Q: What does r²SCAN give for HfTa2W3 in P-3m1 (on the lattice of TiTa2W3)?
A: The ρ × λ parallel to the c axis is 8.089 10⁻¹⁶ Ω m².

Task: estimate the LDA result for AlB2-type magnesium diboride in P6/mmm, #191 (-3% uniaxial strain along [11-20]).
Answer: DOS within ~0.2 eV of EF 0.225 states/eV per atom, mean carrier speed at the Fermi energy 8.503 10⁵ m/s and uniaxial tensile stress (negative in compression) -12.56 GPa

Q: What does HSE06 give for cubic H6NaRuY in F-43m, #216?
A: The calculated smallest direct gap is 3.997 eV.

Q: What does HISS give for orthorhombic HgSeTe2Zn2 in Imm2, #44 (+0.5% uniaxial strain along [010]) (remark: without LO-TO splitting)?
A: The highest Γ-point phonon frequency is 201 cm⁻¹.

Task: estimate the PBEsol result for cubic AuCoP in F-43m, #216.
Answer: total magnetic moment per atom 0.38 μB/atom

Q: What does r²SCAN give for SrCaMnSeO6 in I-4 (remark: not the ground state; doubtful: the cell and its end members may not have kept one structure)?
A: The mixing energy relative to Sr2MnSeO6 and Ca2MnSeO6 in the I4/m structure is 7.439 meV per atom.

Q: What does PBEsol give for tetragonal AgBaSn in P4/nmm, #129?
A: The elastic stiffness coefficient c33 is 56.71 GPa, the elastic stiffness coefficient c44 is 12.62 GPa, the direction-averaged Drude plasma frequency is 3.191 eV, the intraband plasma energy for polarisation parallel to the basal plane is 3.838 eV, the intraband plasma frequency ωp (E ∥ c) is 1.044 eV and the ⟨ρλ⟩ (orientational average) is 21.37 10⁻¹⁶ Ω m².

Q: What does r²SCAN give for trigonal Cd3Se2Te in P3m1, #156?
A: The theoretical density is 5.579 g/cm³, the mean nearest-neighbour (NN) spacing is 2.683 Å, the cell parameter a is 4.438 Å, the lattice constant c is 10.87 Å and the ⟨d⟩ from the Cd site to its 4 NNs is 2.720 Å.

Task: estimate the r²SCAN result for wolframite-type scandium tantalate.
Answer: cell parameter a 4.816 Å, unit cell dimension b 5.703 Å, lattice constant c 5.125 Å, theoretical density 6.842 g/cm³, mean nearest-neighbour (NN) spacing 1.957 Å and β (conventional cell) 91.43 °

Q: What does DD-RSH-CAM give for rhombohedral C2SiTi in R3m, #160?
A: The calculated E_gap is 2.00 eV.

Q: What does PET-OMat-S (machine-learned potential) give for monoclinic Li2PRbS3Se in Cm, #8?
A: The bulk modulus is 26 GPa.

Q: What does r²SCAN give for orthorhombic AuNb in Pmma, #51?
A: The DOS within ~0.2 eV of EF is 0.696 states/eV per atom.

Q: What does PBEsol give for Ta8Al in I4/mmm (+0.5% biaxial strain in the (001) plane)?
A: The DOS within ~0.2 eV of EF is 1.058 states/eV per atom, the E_strain is 0.595 meV per atom and the mean in-plane normal stress in the tension-positive convention is 0.936 GPa.

Q: What does TM give for trigonal NbVW in P3m1, #156?
A: The volume per atom is 15.6 Å^3/atom.

Q: What does r²SCAN give for CeFeGe3 in I4mm (at 5 GPa) (remark: without LO-TO splitting)?
A: The highest Γ-point phonon frequency is 346 cm⁻¹.

Q: What does LDA give for rhombohedral Ge3Si5 in R3m, #160?
A: The frequency of the lowest Γ-point optical mode (negative values denote imaginary frequencies) is 61.85 cm⁻¹.

Task: estimate the MACE-MPA-0 (machine-learned potential) result for orthorhombic In2Rh in Cmc2_1, #36 (-1.5% uniaxial strain along [001]).
Answer: volume per atom 22.8 Å^3/atom

Q: What does PBEsol+D3 give for ZnN2F2 in C2/m (at 0.5 GPa)?
A: The frequency of the lowest Γ-point optical mode (negative values denote imaginary frequencies) is 81.27 cm⁻¹.

Task: estimate the SevenNet-l3i5+D3(BJ) (machine-learned potential) result for Sr2HfTe4 in Pbam.
Answer: ΔEf -1.29 eV atom⁻¹

Q: What does r²SCAN give for orthorhombic AsCaP3Pd2 in Imm2, #44?
A: The longest Pd–neighbour distance in the first coordination sphere is 2.745 Å.

Task: estimate the HSE06 result for rhombohedral CsLiNaSb in R3m, #160.
Answer: ΔEf -0.53 eV atom⁻¹

Task: estimate the SevenNet-l3i5 (machine-learned potential) result for wolframite-type nickel tungstate (+3% biaxial strain in the (100) plane, other dimensions held) (remark: not the ground state).
Answer: E_strain 19.60 meV per atom and mean in-plane normal stress in the tension-positive convention 8.970 GPa

Task: estimate the MACE-MPA-0 (machine-learned potential) result for rhombohedral Ca2PdSe in R-3m, #166.
Answer: ΔEf -1.20 eV atom⁻¹

Q: What does HSE12 give for orthorhombic Cu2GaNi2Zr in Imm2, #44 (-0.5% biaxial strain in the (001) plane)?
A: The DOS within ~0.2 eV of EF is 0.431 states/eV per atom, the E_strain is 0.342 meV per atom and the mean in-plane normal stress in the tension-positive convention is -0.989 GPa.

Task: estimate the PBEsol result for monoclinic Bi2ClInSe4 in C2/m, #12 (remark: doubtful).
Answer: εs 53.3

Q: What does AM05 give for TiGe in P63/mmc?
A: The DOS within ~0.2 eV of EF is 0.588 states/eV per atom and the mean carrier speed at the Fermi energy is 2.938 10⁵ m/s.

Task: estimate the PET-OMat-S (machine-learned potential) result for monoclinic AgBaCuS4V in C2, #5.
Answer: ΔEf -0.88 eV atom⁻¹

Q: What does PBEsol give for tetragonal AsIn2N in P4/mmm, #123 (at 4 GPa)?
A: The volume per atom is 17.3 Å^3/atom.

Task: estimate the r²SCAN result for cubic BiLaNi in F-43m, #216 (+3.6% shear strain between [001] and [110]) (remark: without LO-TO splitting).
Answer: highest Γ-point phonon frequency 139 cm⁻¹

Q: What does HISS give for tetragonal COV2 in I4_1/amd, #141?
A: The DOS within ~0.2 eV of EF is 0.402 states/eV per atom.

Task: estimate the PBEsol result for monoclinic CsI2 in C2/m, #12 (-1% biaxial strain in the (100) plane).
Answer: calculated E_gap 1.66 eV

Q: What does PBEsol give for trigonal Cd5S2Te4Zn in P3m1, #156?
A: The frequency of the lowest Γ-point optical mode (negative values denote imaginary frequencies) is 18.65 cm⁻¹.